Within rev-vdW-DF2, Hf(CH3)2(NH3)Cp2 adsorbed on Hf/N-terminated HfN(100) (remark: an adsorbate's ring lies on the surface, and has nearly left its metal) is found to have an adsorbate Hf–H bond length of 2.25 Å and an adsorbate Hf–N bond length of 2.55 Å.